DFT results

At the PBEsol on HSE06 geometries level, oxygen on the nitrogen site paired with oxygen on the nitrogen site in AlN (charge +1, spin 1/2, about Cs symmetry, nucleus: Al with 2 N at 1.88 to 1.91 Å and 2 O at 1.99 to 2.00 Å, with the most spin) (remark: this charge is never the stable one; the isotropic part lacks core polarization) shows an isotropic hyperfine parameter a for ²⁷Al of 415 MHz and a ²⁷Al anisotropic hyperfine constant b (A∥ = a + 2b) of 18.2 MHz.
According to PBEsol on HSE06 geometries, lanthanum on the aluminum site paired with gallium on the aluminum site in corundum (Al2O3) (charge -1, spin 1/2, about C1 symmetry, nucleus: Al with 6 O at 1.84 to 1.98 Å, 3.67 Å from the atom with the most spin) (remark: this charge is never the stable one; the isotropic part lacks core polarization) has an isotropic hyperfine parameter a for ²⁷Al of 12.4 MHz and a ²⁷Al anisotropic hyperfine constant b (A∥ = a + 2b) of 0.35 MHz.
According to DD-PBE0 on HSE06 geometries, the carbon vacancy paired with aluminum on the silicon site in β-SiC (3C polytype, charge 0, spin 1/2, about Cs symmetry, nucleus: Al with 3 C at 1.96 to 1.97 Å, part of the defect, 3.1 Å from the atom with the most spin) (remark: the isotropic part lacks core polarization) has an isotropic hyperfine parameter a for ²⁷Al of -11.0 MHz and a ²⁷Al anisotropic hyperfine constant b (A∥ = a + 2b) of 1.11 MHz.
According to r2SCAN on HSE06 geometries, antimony on the tin site paired with aluminum on the tin site in cassiterite (SnO2) (charge +1, spin 1/2, about C1 symmetry, nucleus: Al with 6 O at 1.85 to 2.12 Å, part of the defect, 2.12 Å from the atom with the most spin) (remark: the isotropic part lacks core polarization) has an isotropic hyperfine parameter a for ²⁷Al of -13.2 MHz and a ²⁷Al anisotropic hyperfine constant b (A∥ = a + 2b) of 0.59 MHz.
According to DD-PBE0 on HSE06 geometries, Al on Ge's site next to N on O's site in rutile GeO2 [P42/mnm] (charge +1, spin 1/2, about C1 symmetry, nucleus: Al with 5 O at 1.76 to 1.97 Å and 1 N at 1.89 Å, part of the defect, 1.89 Å from the atom with the most spin) (remark: this charge is never the stable one; the isotropic part lacks core polarization) has an isotropic hyperfine parameter a for ²⁷Al of -14.1 MHz and a ²⁷Al anisotropic hyperfine constant b (A∥ = a + 2b) of 1.90 MHz.